DFT results

compound, symmetry, system, method, remark, result
CHf2O6, C222, -, HSE06@PBE, -, computed minimum direct energy gap 6.266 eV
Li3As, P6/mmm, -, HSE, -, computed band-gap energy 1.51 eV
KAuC₂N₂, "R3̄, No. 148", -, GGA-PBEsol, -, computed band-gap energy 2.41 eV
TiSTe, -, "atomically thin sheet, uniaxially strained in-plane by +1.5%, normal to a shortest lattice vector", PET-OMat-S (machine-learned potential), -, ΔE vs. the undeformed cell 1.314 meV atom⁻¹; uniaxial membrane stress (negative in compression) 0.767 N/m
Sn₇Si₅, "P3m1, No. 156", -, SCAN, -, density of states within about 0.4 eV of the Fermi energy 0.167 states/eV per atom
Y₂MoN₂O₂, "P6̄m2, No. 187", -, GGA-PBEsol, -, atomic volume 13.3 Å³ per atom
TiSn₂S₆, -, atomically thin sheet, LDA, -, computed band-gap energy 0.40 eV
BiAsSeTe₂, "R3m, No. 160", -, PBE+D3(BJ), -, K0 42 GPa
CsCl-type nickel monoaluminide, -, lattice parameters set to NiMn values, r²SCAN, -, density of states within about 0.2 eV of the Fermi energy 0.421 states/eV per atom; Fermi-surface average of vF 7.378 10⁵ m/s; maximum site-projected spin moment 0.000 μB
spinel ZnIn2O4, Fd-3m, -, GGA-PBE, without LO-TO splitting, top zone-centre optical mode 553 1/cm
GaAlAs₂, "P3m1, No. 156", -, GGA-PBE, -, computed minimum direct energy gap 0.587 eV
LiNbO₂ (lithium niobite), "P6₃/mmc, No. 194", "+3% biaxial strain in (0001), no Poisson relaxation", LDA, doubtful, average electron effective mass 1.53 m0
HfNbN₂, "P6̄m2, No. 187", -, r²SCAN, -, formation energy from the elements -1.62 eV atom⁻¹
SbGaAs₂, "Pm, No. 6", -, HSE, -, computed band-gap energy 0.15 eV
Pt₄Ni₄GeSi₇, "Pm, No. 6", -3.6% biaxial strain parallel to (001), AM05, -, density of states within about 0.4 eV of the Fermi energy 0.315 states/eV per atom
TiNiGe₂Si₂, "C2, No. 5", -, PET-OMat-S (machine-learned potential), -, formation energy from the elements -0.12 eV atom⁻¹